B20 PtAl [P213] by PET-OMAD-S (machine-learned potential) => formation enthalpy -1.0 eV atom⁻¹ [experiment: formation enthalpy = -47.95 kcal/mol (298 K)]
monoclinic TiWGeSi3 [C2, #5] by PET-OMat-S (machine-learned potential) => formation enthalpy -0.4 eV atom⁻¹
Mg4Pd3In [P4/mmm] by vdW-DF-C09 => formation enthalpy -0.6 eV atom⁻¹
trigonal SrAg2Te2 [P-3m1, #164] by r2SCAN => formation enthalpy -0.9 eV atom⁻¹
orthorhombic KVBrCl5 [Imm2, #44] by PBEsol => formation enthalpy -1.3 eV atom⁻¹
rhombohedral barium hexafluoroplumbate(IV) (BaPbF6) [R-3m, #166] by TM => formation enthalpy -2.8 eV atom⁻¹
rhombohedral BaIr2Cu [R3m, #160] by vdW-DF-C09 (remark: doubtful: it includes the strain energy of another functional's geometry) => formation enthalpy 0.0 eV atom⁻¹
monoclinic Cu3AsTe2Se2 [C2, #5] by r2SCAN => formation enthalpy -0.1 eV atom⁻¹
V4AlMo3 [Fmmm] by HSE06 => formation enthalpy -0.1 eV atom⁻¹
hexagonal BaPtSn [P-6m2, #187] by OFR2 => formation enthalpy -0.8 eV atom⁻¹
tetragonal CsAgHgSe2 [I-4m2, #119] by PBEsol+D3(BJ) => formation enthalpy -0.5 eV atom⁻¹
Li2HF [C2/m] by r2SCAN (remark: doubtful: it includes the strain energy of another functional's geometry) => formation enthalpy -1.8 eV atom⁻¹
tetragonal NiAu4Ag [P4/mmm, #123] by AM05 (remark: doubtful: it includes the strain energy of another functional's geometry) => formation enthalpy 0.0 eV atom⁻¹
monoclinic Ga2Te2Se [Cm, #8] by r²SCAN+D3(BJ) => formation enthalpy -0.4 eV atom⁻¹
cubic HgMg3Se4 [P-43m, #215] by LDA (remark: doubtful: it includes the strain energy of another functional's geometry) => formation enthalpy -1.0 eV atom⁻¹
tetragonal Hf2Sn [I4/mmm, #139] by rSCAN (remark: doubtful: it includes the strain energy of another functional's geometry) => formation enthalpy -0.3 eV atom⁻¹
tetragonal Ca2PdN2 [I4/mmm, #139] by r²SCAN-L => formation enthalpy -0.7 eV atom⁻¹
ZrNbAl4 [F-43m] by WC => formation enthalpy -0.4 eV atom⁻¹
rhombohedral Pb3MgS2Se2 [R3m, #160] by PET-OMat-S (machine-learned potential) => formation enthalpy -0.7 eV atom⁻¹
NiRhAl2 [P4/mmm] by r2SCAN => formation enthalpy -0.9 eV atom⁻¹
cubic K2ZrWO6 [Fm-3m, #225] by LAK => formation enthalpy -2.8 eV atom⁻¹
cubic WSi [P213, #198] by PBEsol => formation enthalpy -0.3 eV atom⁻¹
cubic mercury difluoride by TM (remark: doubtful: it includes the strain energy of another functional's geometry) => formation enthalpy -1.6 eV atom⁻¹ [experiment: formation enthalpy = -405 kJ/mol (298 K)]
orthorhombic MoWO5 [Amm2, #38] by r2SCAN => formation enthalpy -2.1 eV atom⁻¹
orthorhombic Mg3Hf2TiZr3Pd3 [Cmm2, #35] by r2SCAN => formation enthalpy -0.4 eV atom⁻¹
triclinic HfTi3Se8 [P1, #1] by SevenNet-0+D3(BJ) (machine-learned potential) (remark: doubtful: it relaxed to a cell whose proportions differ from the given one's by over 8%) => formation enthalpy -1.1 eV atom⁻¹
ScZrRuRh [F-43m] by revTPSS => formation enthalpy -0.8 eV atom⁻¹
tetragonal BeCuGe2As4 [I-42m, #121] by vdW-DF3-opt2 (remark: doubtful: it includes the strain energy of another functional's geometry) => formation enthalpy 0.0 eV atom⁻¹
trigonal Pt9CdIn2 [P-3m1, #164] by HSE06 => formation enthalpy -0.4 eV atom⁻¹
orthorhombic TiMoPtAl5 [Pmm2, #25] by PBEsol => formation enthalpy -0.5 eV atom⁻¹
ZrPdGe [P63mc] by HSE06 (remark: doubtful: it includes the strain energy of another functional's geometry) => formation enthalpy -1.0 eV atom⁻¹
rhombohedral In2GaAlAs4 [R3m, #160] by r²SCAN+SOC => formation enthalpy -0.4 eV atom⁻¹